We ran r2SCAN+rVV10 on monoclinic Ag₂IrF₈ (C2/m, #12) and found that its elastic stiffness constant C11 is 83.1 GPa, its elastic stiffness constant C12 is 4.3 GPa, its elastic stiffness constant C13 is 34.6 GPa, its elastic stiffness constant C22 is 72.3 GPa, its elastic stiffness constant C23 is 12.1 GPa and its elastic stiffness constant C33 is 111 GPa.
When Fe2RuSi (F-43m) is calculated with DFT-r2SCAN (remark: metallic, and in good metals electrons carry most of the heat), the bulk modulus divided by modulus of rigidity is 2.42, the longitudinal sound velocity is 6.54 km/s, the transverse sound velocity is 3.38 km/s, the Debye-averaged speed of sound is 3.78 km/s, the T_D is 492 K and the κ_min is 1.4 W/mK.
We ran r2SCAN+rVV10 shifted to the HSE06 gap on monoclinic C₁₂H₉N₂O₅PV (P2₁/m, #11) and found that its threshold energy for direct absorption of 1 per micrometer is 3.01 eV, its computed absorption onset energy minus bandgap is 0.06 eV, its threshold energy for direct absorption of 10 per micrometer is 4.52 eV, its α_direct at λ = 589 nm is 0.00 per μm and its ideal solar conversion efficiency of a 0.5 micron thick PV cell without phonon-assisted absorption is 4.2 %.
When orthorhombic Pt₂AlCrO₈ (Immm, #71) is calculated with DFT-r2SCAN, the volume scaling exponent of the magnetic moment is 1.95 and the B is 249 GPa.
We ran r2SCAN+U+rVV10 on trigonal TlMnPuCl₆ (P3̄1c, #163) and found that its minimum Mn–Cl interatomic distance is 2.55 angstrom, its minimum Pu–Cl interatomic distance is 2.72 angstrom and its minimum Tl–Cl interatomic distance is 3.15 angstrom.
We ran r2SCAN with spin–orbit coupling on cubic TaFeNiAl (F4̄3m, #216) and found that its local orbital moment on Fe for spin quantisation along the a axis is 0.018 μB and its local orbital moment on Ni for spin quantisation along the a axis is 0.055 μB.
We ran DFT-r2SCAN on trigonal Mg₂ZnSb₂ (P3m1, #156) and found that its ab-plane effective electron mass is 0.18 m0 and its m_e*[001] is 0.16 m0.
When Y5Bi4As (I4/mmm) is calculated with r2SCAN+rVV10, the N(E_F) is 0.11 per eV per atom.
When trigonal Ti₇Ga₂ (P3̄m1, #164) is calculated with DFT-r2SCAN, the plasma energy is 2.15 eV, the rms band velocity at the Fermi level is 1.75 ×10⁵ m/s, the ρλ is 19.7 ×10⁻¹⁶ Ω m², the smallest principal plasma frequency is 1.97 eV, the maximum plasma energy ħω_p is 2.24 eV and the ρ_0λ along the best axis is 18.0 ×10⁻¹⁶ Ω m².
When Mg2NbIr3 (Cmmm) is calculated with DFT-r2SCAN, the volume-specific absorption cross-section σ_abs/V of a small sphere in H₂O (400–700 nm) is 10 μm²/μm³ and the volume-specific absorption cross-section σ_abs/V of a small sphere in H₂O (700–1350 nm) is 4.5 μm²/μm³.
We ran DFT-r2SCAN on monoclinic Y₂AuSn (P2₁/m, #11) and found that its mean Bader basin volume V_Bader of Y is 17.1 Å³, its mean Bader basin volume V_Bader of Au is 33.5 Å³ and its mean Bader basin volume V_Bader of Sn is 36.4 Å³.
We ran r2SCAN+U shifted to the HSE06 gap on rhombohedral Ni₂FeTaO₆ (R3, #146) and found that its threshold energy for direct absorption of 1 per micrometer is 3.62 eV, its computed absorption onset energy minus bandgap is 0.00 eV, its threshold energy for direct absorption of 10 per micrometer is 3.77 eV, its α_direct at λ = 589 nm is 0.00 per μm and its ideal solar conversion efficiency of a 0.5 micron thick PV cell without phonon-assisted absorption is 0.8 %.